DFT results

We ran DFT (LDA) on TaSnPt2Se8 (tantalum tin platinum selenide) (space group P2/m) and found that its electronic density of states near the Fermi level (within about 0.4 eV) is 0.465 states/eV per atom.
We ran SevenNet-l3i5 (machine-learned potential) on the Ti-Mo-Co compound TiMoCo4 (space group F-43m) and found that its softest optical mode frequency at q = 0 (negative if unstable) is -33.23 cm^-1.
When CdMg4Se5 (space group I-4m2) is calculated with DFT-PBE, the calculated energy gap is 1.93 eV.
When HfZr4Ti3Si8 (space group Pm) (+1.5% biaxial strain in the (001) plane) is calculated with DFT-PBE, the maximum distance from Ti to its first-shell neighbors is 2.820 angstrom and the ε_zz (z normal to the (001) plane) is -0.796 %.
When CdZn4S4Se (space group R3m) ((0001) plane strained biaxially by +0.75%) is calculated with DFT-PBEsol, the cell volume per atom is 21.1 Å^3/atom.
We ran r2SCAN+rVV10 on zinc blende tantalum mononitride and found that its DOS(E_F) is 0.654 states/eV per atom, its ⟨v_F⟩ is 3.730 10⁵ m/s and its total energy with respect to the P-62m structure is 554.1 meV atom⁻¹.
We ran EAM (force field) on the Ti-Pt-Al compound Ti2PtAl5 (space group P2) (remark: without LO-TO splitting) and found that its maximum zone-center phonon frequency (no LO-TO splitting) is 326 cm^-1.
We ran DFT (LDA) on ordered Hf0.5Zr0.5Cl4 (space group P2) ((001) plane strained biaxially by +1.5%) (remark: doubtful) and found that its directional harmonic mean hole mass ⟨1/m_h*⟩⁻¹ is 1.964 m_0.